Simulation summary

We ran LAK on r2SCAN geometries on an O atom (bonded to 1 In, 1 Ga and 2 Zn at 1.95 to 2.09 Å) in amorphous phase of In-Ga-Zn-O with 1:1:2 cation stoichiometry (defect-free, quenched sample 8) (remark: such values missed their lab check; a learned potential made the glass) and found that its ¹⁷O quadrupolar coupling constant C_Q is 2.23 MHz.
We ran hybrid DFT (HSE06) on a defect pair of N substituting for P and a missing P atom in InP (indium phosphide) (charge 0, spin 1/2, about C1 symmetry, nucleus: P with 4 In at 2.54 to 2.58 Å, 6.64 Å from the atom with the most spin) (remark: this charge is never the stable one) and found that its Voronoi spin population of the atom is 0.025 electrons, its s contribution to the site's PAW-sphere spin magnetisation is 0.003 electrons and its p-projected spin magnetization within the atom's PAW sphere is 0.011 electrons.
We ran r2SCAN molecular dynamics on one impact of a neutral 25 eV Ne atom on Si3N4 (amorphous, rearranged, with NH2 and NH) (incident along the normal, on a line that passes 1.12 Å from N 4.2 Å below the top and 0.41 Å from Si 5.2 Å below the top, slab at 0 K, depths below the host's highest atom, negative above it) (remark: one trajectory, not a mean; a learned potential made the glass) and found that its projectile's kinetic energy 147.4 fs into the simulation is 4.03 eV.
When O_C at an a-type edge threading dislocation in SiC (silicon carbide) in P63mc, no. 186 (4H polytype, Burgers vector 1/3⟨11-20⟩, line along [0001], glide plane (1-100), lowest core structure found, one defect per 10.1 Å of line) is calculated with DFT (r2SCAN) (remark: this method missed its lab check in Si; may not be converged with the cell's size; a better reconstructed core would probably bind less), the dislocation binding energy for a Fermi level 0.69 eV above the valence band maximum, positive if attractive is 3.69 eV and the dislocation binding energy for a Fermi level 1.38 eV above the valence band maximum, positive if attractive is 4.97 eV.
We ran HSE06 on r2SCAN geometries on an O atom (bonded to 2 In and 2 Zn; to 3 In and 1 Zn without the defect; 3.22 Å from the defect) at interstitial H (charge -1; as a hydroxyl; nearest metals Zn at 2.5 Å, In at 2.6 Å, In at 2.6 Å, Zn at 2.7 Å and In at 2.9 Å) in amorphous In-Zn-O with In:Zn = 2:1 (remark: such values missed their lab check; a learned potential made the glass; it may ionize in a larger cell; metals trap two of the electrons, and in HSE06 such forms are almost never as stable as charge +1; includes a lasting rearrangement of the glass) and found that its ¹⁷O quadrupolar coupling constant C_Q is 2.76 MHz.
When Zn at the coincidence interface of Mo(110) with Ti(0001) (one solute atom per 1.05 nm², matched at 15:14 surface cells, rotated by 0.4°, Ti strained by 1.4% and -0.6%) is calculated with DFT (r2SCAN) (remark: not checked against measurements; an idealized interface, with no sites tried inside the Ti; the partner has distorted; may depend strongly on the coverage; the host has moments that may be an artifact), the FS segregation energy on the Ti side of the fracture (reference: substitutional solute in bulk Mo, negative = bound) is -0.63 eV.
We ran DFT (r2SCAN) on a Zn atom (with a share of the trapped electrons; neighbours O at 2.00, 2.02 and 2.05 Å; nearest metal Zn at 2.53 Å; 1.69 Å from the defect) at an O vacancy (charge 0; the missing O was bonded to 1 Ga and 3 Zn; nearest metals Zn at 1.7 Å, Zn at 1.7 Å, Zn at 1.9 Å, Ga at 2.1 Å and Ga at 3.3 Å) in amorphous phase of In-Ga-Zn-O with 1:3:6 cation stoichiometry (remark: a learned potential made the glass) and found that its change in atomic-sphere s occupancy Δn_s (same atom, with the defect minus without) is 0.05.
When Nb substituting for Al in YAl3N4 in Cm, no. 8 (an ordered alloy, on the 2a site with 4 N neighbours at a mean 1.95 Å) is calculated with hybrid DFT (HSE06), the distance between Nb and its nearest neighbor N in the +2 charge state is 1.89 Å, the displacement of Nb from the lattice site in charge state +2 is 0.15 Å, the distance between Nb and its nearest neighbor N in the +1 charge state is 1.99 Å, the displacement of Nb from the lattice site in charge state +1 is 0.24 Å, the distance between Nb and its nearest neighbor N in the 0 charge state is 2.07 Å and the displacement of Nb from the lattice site in charge state 0 is 0.27 Å.
When the band of the antisymmetric deformation of CH3 bonded to Al (4 modes per cell) at the reacting site after the step Hf-O-H* + AlMe3 → Hf-O-AlMe2* + CH4 (earlier: HfCl4 binds at O-H and loses Cl as HCl, then H2O replaces the grafted group's Cl with OH, releasing HCl (three times)) on α-cristobalite SiO2(101) with 4.9 single silanols per nm² (1.6 nm² cell) is calculated with r2SCAN+rVV10 (remark: not checked against measurements; the product may have lower forms), the per-cell infrared absorption intensity for light polarized normal to the surface is 0.7 km/mol.
When C on O's site next to Ti on Ga's site in β-Ga2O3 in C2/m (charge 0, spin 1/2, on the Ga site with 6 O at a mean 2.00 Å and the O site with 3 Ga at a mean 1.87 Å, about Cs symmetry, nucleus: Ti with 1 C at 1.91 Å and 5 O at 1.92 to 2.15 Å, part of the defect, 1.91 Å from the atom with the most spin) is calculated with DD-PBE0 on HSE06 geometries (remark: transition-metal guests' couplings missed their lab check; this charge is never the stable one; much of the isotropic part may be the PAW potential's error; the orbital term is left out, and may be large), the ⁴⁷Ti Fermi contact term a_iso is 4.69 MHz.
We ran r2SCAN+rVV10 on antipolar orthorhombic Pbca ZrO2 with cation fractions of 3.12% calcium and 3.12% tungsten (stress-free, one quasi-random Zr30CaWO64 cell) and found that its mean Bader charge on Ca atoms is 1.58 e, its mean Bader charge on Zr atoms is 2.69 e, its mean Bader charge on W atoms is 3.14 e and its mean Bader charge on O atoms is -1.33 e.
When Sb randomly substituted for Ru in Ru (ruthenium) in P63/mmc, no. 194 (12.0 per 100 lattice sites) is calculated with DFT (PBEsol), the root-mean-square displacement of atoms from their ideal lattice positions is 0.11 Å and the maximum principal strain across cells, referenced to the volume-matched perfect crystal, with an uncertainty of up to 2 percentage points is 0.9 %.
We ran r2SCAN with HSE06 band edges on Co on Hf's site in HfO2 in P42/nmc (remark: less sure for a partly filled d or f shell; the host's gap may be too narrow; this method missed its lab check) and found that its (2-/4-) defect level above the top of the valence band is 5.11 eV and its (2-/4-) defect level below the bottom of the conduction band is 1.25 eV.
When a C atom (in C3H11AlN; bonded to 3 H and N; one of 3 alike) of reacted AlH3(NMe3) (split into C3H11AlN (on Mo) and H (on Mo)) on pristine molybdenum (110) substrate (coverage 0.89 per nm²) is calculated with PBEsol ΔSCF on r2SCAN+rVV10 geometries (remark: its lab check passed, but had no case like this; other products may be lower; the hole is probably overscreened in this small cell; a charge-transfer final state, so the main line may lie higher), the C 1s BE (vs. E_F, one-point calibration to experiment) is 287.37 eV.
When one impact of a neutral 25 eV Ar atom on initially bare TiN(100), after 5.6 exchanges per nm² of N for O (incident along the normal, aimed at a point 0.1 Å from the highest Ti atom, on a line that passes 0.10 Å from Ti 0.2 Å below the top and 1.94 Å from N at the top, slab at 0 K, depths below the host's highest atom, negative above it) is calculated with r2SCAN molecular dynamics (remark: one trajectory, not a mean), the potential energy change at 171 fs is 8.61 eV and the potential energy change at 334.9 fs is 6.22 eV.
When a C atom (bonded to 2 H, O and C; one of 4 alike) of intact adsorbed Si(OEt)4 on am-Al2O3 with a surface OH concentration of 7.2 per nm² (coverage 0.45 per nm²) is calculated with r2SCAN on r2SCAN+rVV10 geometries (remark: one small patch, and a learned potential made the glass; the surface is metastable, as it has a lower form), the Bader charge on C in the ground state is 0.47 e, the final-state Bader charge of C, including the core-hole charge is -0.64 e, the Bader electrons gained by the adsorbate upon core-hole creation (overestimates the charge transfer) is 0.09 and the CLS_max − CLS_min for C 1s over like atoms (initial state) is 0.46 eV.